| formula | symmetry | functional | formation energy [eV per atom] |
|---|---|---|---|
| Na3Sc3VO8 | R-3m | r2SCAN+U | -3.04 |
| Mn(PO4)(OH) | P-1, #2 | r2SCAN+U | -1.97 |
| TlAgPuBr5 | C2/c, #15 | r2SCAN+U | -1.33 |
| La3Pt4Sn4 | Immm, #71 | r²SCAN | -0.99 |
| Ru2GaGe | Fm-3m | r²SCAN | -0.30 |
| SrMg16Al12 | I-43m, #217 | r²SCAN | -0.04 |
| CaGaSn | P3m1, #156 | r²SCAN | -0.53 |
| Sc4Mg3Cu | P4/mmm | r²SCAN | -0.08 |
| CsYGeBr6 | P312 | r2SCAN+rVV10 | -1.59 |
| Ba7In2SbN2 | Cmmm | r2SCAN+rVV10 | -0.80 |
| Ba2SrCu2HgO6 | P4/mmm, #123 | r2SCAN+U | -1.92 |
| Hf2Co | I4/mcm, #140 | r²SCAN | -0.21 |
| La5PdCu2 | I4/mcm | r²SCAN | -0.25 |
| Th2H2TeS2 | R-3m | r2SCAN+rVV10 | -1.54 |
| Ta4Rh | I4/m, #87 | r²SCAN | -0.25 |
| TlBiPa2O8 | I-4, #82 | r²SCAN | -2.68 |
| Mo6AlGe | Pm-3, #200 | r²SCAN | -0.22 |
| TiNi4Pt7 | P-1, #2 | r²SCAN | -0.30 |
| Ca5Rh | C2/m, #12 | r²SCAN | -0.13 |
| InGa | C2/m | r²SCAN | 0.06 |
| Cu2FeCl6 | Ima2, #46 | r2SCAN+U+rVV10 | -0.82 |
| C8H20N4P2S2 | P21/c, #14 | r2SCAN+rVV10 | -0.15 |
| K2NaPuO5 | Immm | r2SCAN+U | -2.15 |
| Sc6Ni5Al | Cmmm, #65 | r²SCAN | -0.45 |
| NbMo2 | Fmmm | r²SCAN | -0.07 |
| LiGdCu2P2 | P-3m1, #164 | r²SCAN | -0.90 |
| RbNa2CrO4 | I-42m, #121 | r2SCAN+U | -1.98 |
| BaAc2MnS5 | I4/mcm | r2SCAN+rVV10 | -2.25 |
| Nb3Al3C | Fd-3m | r²SCAN | -0.51 |
| Hg(NH2)Cl | Pmma | r2SCAN+rVV10 | -0.45 |
| TiCrGaC | P63mc | r²SCAN | -0.47 |
| Ba2Ag3ZnIn4 | P-4m2, #115 | r²SCAN | -0.36 |